DFT results

[DFT-PBE] β-Ga2O3, ε = +4.5% along [100], all other strain components zero: theoretical lowest direct band-gap energy E_dir = 1.950 eV; vs experimental value: unstrained Ga2O3 (β, C2/m): smallest direct gap = 4.9 eV (ARPES)
[DFT-PBEsol] Ga2CS (R3m), ε = +2% along [0001], all other strain components zero: mean nearest-neighbour distance = 2.094 Å, shortest C–neighbor distance in the first coordination shell = 1.984 Å, longest C bond length in the first coordination shell = 2.054 Å
[DFT-PBE] In2GaAlN4 (indium gallium aluminum nitride) (Cm): cell volume per atom = 13.5 Å3/atom
[GLLB-SC] Sc2Cu2S3Se (C2), P = 1 GPa (remark: doubtful): directionally averaged hole effective mass (harmonic mean) = 2.191 m₀